DFT results

When rhombohedral La₂OSeF₂ [R-3m] (at p = 12 GPa) is calculated with r²SCAN, the relative volume change is -9.389 %. When orthorhombic OF₂ [Pnma] (at p = 2 GPa) is calculated with r²SCAN+D3(BJ) (remark: doubtful: the pseudopotential, basis or grid may have caused an error), the relative volume change is -11.13 %. When tetragonal Ba₄Bi₂S [I4/mmm] (at p = 4.5 GPa) is calculated with HSE, the relative volume change is -11.43 %. We ran r²SCAN on tetragonal Ta₄Re [I4/m] (at p = 15 GPa) and found that its relative volume change is -5.579 %. When rhombohedral Co₃PtCu [R3m] (at p = 2.5 GPa) is calculated with r²SCAN, the relative volume change is -1.192 %. We ran GGA-PBEsol on rhombohedral CdGeO₃ [R-3c] (at p = 20 GPa) and found that its relative volume change is -7.953 %. We ran r²SCAN on tetragonal CuZrP₂ [P4/nmm] (at p = 3 GPa) and found that its relative volume change is -2.016 %. When T′-type La₃Ni₂O₆ (at p = 4 GPa) is calculated with r²SCAN, the relative volume change is -2.542 %. We ran r²SCAN on hexagonal ordered La₃In₀.₅Ga₀.₅ [P-6m2] (at p = 3 GPa) and found that its relative volume change is -6.410 %. We ran r²SCAN on tetragonal Ir₃Al [I4/mcm] (at p = 15 GPa) and found that its relative volume change is -4.354 %. When InAl5SbAs5 [P3m1] (at 1 GPa) is calculated with HSE, the relative volume change is -1.400 %. When trigonal Ru₆PtNi₂ [P-3m1] (at p = 3 GPa) is calculated with r²SCAN, the relative volume change is -1.016 %. We ran r²SCAN on trigonal Cu₂AsCl [P3m1] (at p = 4.5 GPa) and found that its relative volume change is -5.494 %. When rhombohedral Ga₃B₄N₄P₃ [R3m] (at p = 3 GPa) is calculated with r²SCAN+rVV10, the relative volume change is -2.658 %. We ran r²SCAN on trigonal Ni₇Ge₂Si₂ [P3m1] (at p = 3 GPa) and found that its relative volume change is -1.532 %. We ran r²SCAN on tetragonal Hf₃Mn₂Ag [P4/mmm] (at p = 10 GPa) and found that its relative volume change is -5.858 %.